Computed values

compound  space group  system  theory  remark  result
4H-SiC  P63mc  Be on Si's site next to F on C's site, in its lowest form at each charge  DFT-r2SCAN  not checked against measurements  relaxation volume in charge state -1 with the Fermi level at the valence band maximum 2.4 Å^3; relaxation volume ΔV_rel of the -1 charge state, Fermi energy at the conduction band edge 2.0 Å^3; dE_f/dε_∥ ((001) biaxial strain, tension positive, charge state -1, EF = E_VBM) 56 meV/%; lowest slope of formation energy vs. tensile strain among defect orientations, uniaxial stress along [100], charge -1, Fermi level at the valence band maximum -39 meV/%; maximum strain derivative of the defect formation energy over orientations, uniaxial tension along [100], charge state -1, Fermi level at the VBM 146 meV/%
HfO2  Pca21  Sc on Hf's site next to Sr on Hf's site, in its lowest form at each charge  DFT-HSE06  not checked against measurements  relaxation volume in charge state -1 with the Fermi level at the valence band maximum 14.1 Å^3; relaxation volume ΔV_rel of the -1 charge state, Fermi energy at the conduction band edge 12.7 Å^3; dE_f/dε_∥ ((001) biaxial strain, tension positive, charge state -1, EF = E_VBM) -190 meV/%; rate of change of formation energy with axial tensile strain, stress applied along [100] only, charge -1, electron chemical potential at the valence band maximum -66 meV/%